Computed values

| Formula | Case | Functional | Remark | Result |
|---|---|---|---|---|
| Fd-3m Ge_(1−x)Ga_x with x = 1.85% (8.1×10²⁰ substitutional Ga atoms per cm³) | periodic charge-neutral doping, pristine r2SCAN lattice constants, SOC not included, using the L-valley conduction band edge | TASK on r2SCAN geometries | not checked against measurements | Ec(Γ) − E_CBM in the undoped host -0.077 eV; change in Γ-valley energy upon doping, measured from the conduction band edge 0.004 eV; conduction valley offset ΔEΔ from the band edge at k/kX = 0.81 in the undoped crystal 0.439 eV; (EΔ − Ec)_doped − (EΔ − Ec)_undoped for the conduction valley at k = 0.81 ΓX -0.010 eV |
| Fd-3m Ge_(1−x)Sn_x with x = 1.56% (6.8×10²⁰ substitutional Sn atoms per cm³) | periodic charge-neutral doping, pristine r2SCAN lattice constants, SOC not included, using the L-valley conduction band edge | TASK on r2SCAN geometries | not checked against measurements | Ec(Γ) − E_CBM in the undoped host -0.077 eV; change in Γ-valley energy upon doping, measured from the conduction band edge 0.017 eV; conduction valley offset ΔEΔ from the band edge at k/kX = 0.81 in the undoped crystal 0.439 eV; (EΔ − Ec)_doped − (EΔ − Ec)_undoped for the conduction valley at k = 0.81 ΓX -0.021 eV |
| Ge (Fd-3m) with As on 0.463% of the Ge sites (2.0×10²⁰ cm⁻³) | periodic array of neutral dopants, at the undoped r2SCAN lattice, no spin-orbit coupling, conduction band edge taken at L | TASK on r2SCAN geometries | not checked against measurements | Ec(Γ) − E_CBM in the undoped host -0.077 eV; change in Γ-valley energy upon doping, measured from the conduction band edge -0.037 eV; conduction valley offset ΔEΔ from the band edge at k/kX = 0.81 in the undoped crystal 0.439 eV; (EΔ − Ec)_doped − (EΔ − Ec)_undoped for the conduction valley at k = 0.81 ΓX -0.002 eV |
| Ge (Fd-3m) substitutionally doped with 1.4×10²¹ cm⁻³ Te (3.12 at.%) | periodic charge-neutral doping, pristine r2SCAN lattice constants, SOC not included, using the L-valley conduction band edge | TASK on r2SCAN geometries | not checked against measurements | Ec(Γ) − E_CBM in the undoped host -0.077 eV; change in Γ-valley energy upon doping, measured from the conduction band edge -0.013 eV; conduction valley offset ΔEΔ from the band edge at k/kX = 0.81 in the undoped crystal 0.439 eV; (EΔ − Ec)_doped − (EΔ − Ec)_undoped for the conduction valley at k = 0.81 ΓX -0.176 eV |
| Fd-3m Ge_(1−x)Ga_x with x = 0.781% (3.4×10²⁰ substitutional Ga atoms per cm³) | periodic charge-neutral doping, pristine r2SCAN lattice constants, SOC not included, using the L-valley conduction band edge | r2SCAN | not checked against measurements | Ec(Γ) − E_CBM in the undoped host -0.061 eV; change in Γ-valley energy upon doping, measured from the conduction band edge 0.005 eV; conduction valley offset ΔEΔ from the band edge at k/kX = 0.81 in the undoped crystal 0.346 eV; (EΔ − Ec)_doped − (EΔ − Ec)_undoped for the conduction valley at k = 0.81 ΓX -0.003 eV |
| Ge (Fd-3m) substitutionally doped with 1.4×10²¹ cm⁻³ As (3.12 at.%) | periodic charge-neutral doping, pristine r2SCAN lattice constants, SOC not included, using the L-valley conduction band edge | LAK on r2SCAN geometries | not checked against measurements | Ec(Γ) − E_CBM in the undoped host 0.032 eV; change in Γ-valley energy upon doping, measured from the conduction band edge -0.142 eV; conduction valley offset ΔEΔ from the band edge at k/kX = 0.81 in the undoped crystal 0.301 eV; (EΔ − Ec)_doped − (EΔ − Ec)_undoped for the conduction valley at k = 0.81 ΓX 0.022 eV |
| Ge (Fd-3m) with Tl on 0.781% of the Ge sites (3.4×10²⁰ cm⁻³) | periodic array of neutral dopants, at the undoped r2SCAN lattice, no spin-orbit coupling, conduction band edge taken at L | r2SCAN | not checked against measurements | Ec(Γ) − E_CBM in the undoped host -0.062 eV; change in Γ-valley energy upon doping, measured from the conduction band edge -0.001 eV; conduction valley offset ΔEΔ from the band edge at k/kX = 0.81 in the undoped crystal 0.346 eV; (EΔ − Ec)_doped − (EΔ − Ec)_undoped for the conduction valley at k = 0.81 ΓX 0.000 eV |
| Fd-3m Ge_(1−x)Ga_x with x = 1.56% (6.8×10²⁰ substitutional Ga atoms per cm³) | periodic charge-neutral doping, pristine r2SCAN lattice constants, SOC not included, using the L-valley conduction band edge | HSE06 on r2SCAN geometries | not checked against measurements | Ec(Γ) − E_CBM in the undoped host -0.043 eV; change in Γ-valley energy upon doping, measured from the conduction band edge 0.020 eV; conduction valley offset ΔEΔ from the band edge at k/kX = 0.81 in the undoped crystal 0.323 eV; (EΔ − Ec)_doped − (EΔ − Ec)_undoped for the conduction valley at k = 0.81 ΓX -0.010 eV |
| Ge (Fd-3m) with P on 1.85% of the Ge sites (8.1×10²⁰ cm⁻³) | periodic array of neutral dopants, at the undoped r2SCAN lattice, no spin-orbit coupling, conduction band edge taken at L | TASK on r2SCAN geometries | not checked against measurements | Ec(Γ) − E_CBM in the undoped host -0.077 eV; conduction valley offset ΔEΔ from the band edge at k/kX = 0.81 in the undoped crystal 0.439 eV; (EΔ − Ec)_doped − (EΔ − Ec)_undoped for the conduction valley at k = 0.81 ΓX 0.031 eV |
| Ge (Fd-3m) with In on 0.463% of the Ge sites (2.0×10²⁰ cm⁻³) | periodic array of neutral dopants, at the undoped r2SCAN lattice, no spin-orbit coupling, conduction band edge taken at L | r2SCAN | not checked against measurements | Ec(Γ) − E_CBM in the undoped host -0.062 eV; change in Γ-valley energy upon doping, measured from the conduction band edge 0.004 eV; conduction valley offset ΔEΔ from the band edge at k/kX = 0.81 in the undoped crystal 0.346 eV; (EΔ − Ec)_doped − (EΔ − Ec)_undoped for the conduction valley at k = 0.81 ΓX -0.007 eV |